PBE+D3(BJ) predicts that Br2LuO2Sc (space group P4mm) has a lattice constant a of 3.669 Å, a lattice constant c of 8.272 Å, a density of 6.141 g/cm³, a mean distance to the nearest neighbour of 2.431 Å, a shortest distance from Sc to its first shell of neighbours of 2.093 Å and a longest distance from Sc to its first shell of neighbours of 2.093 Å.

DFT (r2SCAN) predicts that CdO10P2V2 (space group Fdd2) has a net magnetic moment of 0.13 μB/atom.

EAM (force field) predicts that L12 FeNi3 (+2% biaxial strain parallel to (001)) has an energy relative to the unstrained cell of 7.534 meV/atom and a mean in-plane stress, positive in tension of 5.041 GPa.

rSCAN gives lanthanum lutetium oxide (space group P3m1) a calculated band gap of 4.64 eV. Measurements on LaLuO3 (perovskite, Pnma) find an optical gap of 5.6 eV.

LDA (VWN) gives a 2D slab of AsBrCd2 (ΔL/L0 = +2.4% along the in-plane direction orthogonal to a shortest lattice vector, other dimensions clamped) a calculated band gap of 0.00 eV.

DFT (PBEsol) predicts that Cs2NbO6Ta (space group P4/mmm) has a formation energy of -2.46 eV/atom.

HSEsol gives a 2D slab of germanium carbide an ionization energy of 5.36 eV.

DFT (PBE) predicts that TiMoC2 (space group R-3m) has a volume of 10.2 Å³/atom.

DFT (PBE) gives BeZn2S2Te (space group Imm2) a formation energy of -0.64 eV/atom.

DFT (PBE) predicts that Ag4Pt (space group Im-3m) has a volume of 23.0 Å³/atom.

DFT (r2SCAN) gives ordered Hg0.25Zn0.75S (space group Pm) (+1% biaxial strain parallel to (010)) a volume of 21.3 Å³/atom.

DFT (PBE) gives C6Cr2Nd5 (space group R-3m) a lattice constant a of 5.560 Å and a lattice constant c of 24.34 Å.

DFT (PBEsol) gives Mg3S4Se2Zn3 (space group Cm) (constrained to the Mg3Cd3S4Se2 lattice) a calculated band gap of 1.06 eV.

HSE06@PBE predicts that a 2D slab of BiSb3Se3Te3 (in-plane uniaxial ε = +2%, ⊥ shortest lattice translation) (remark: doubtful) has an electron affinity of 4.57 eV.

HSE06@PBE predicts that calcium fluoride (space group Fm-3m) (+2% biaxial strain parallel to (001), zero out-of-plane strain) has a calculated band gap of 8.90 eV. In the lab, unstrained CaF2 (Fm-3m) shows a band gap of 12.1 eV.

PET-MAD-S 1.6 (machine-learned potential) predicts that AsB3PSb (space group P3m1) (remark: without LO-TO splitting) has a highest zone-center phonon frequency of 744 cm-1.